Calculated properties

According to DFT-PBE, rhombohedral Bi2 O6 Sc1 Ti1 in R3, no. 146 (-1.5% biaxial strain in the (0001) plane) (remark: doubtful) has a density of states within about 0.2 eV of the Fermi energy of 0.336 states/eV per atom.

According to DFT (r2SCAN), a two-dimensional crystal of Nb1 S2 Se2 W1 (+1.6% biaxial strain in its plane) has a density of states within about 0.2 eV of the Fermi energy of 0.433 states/eV per atom.

At the DFT-PBEsol level, C15 ZrFe2 in Fd-3m (remark: doubtful) shows a density of states within about 0.2 eV of the Fermi energy of 0.775 states/eV per atom.

At the AM05 level, Si4C3 in R-3m shows a density of states within about 0.2 eV of the Fermi energy of 0.205 states/eV per atom.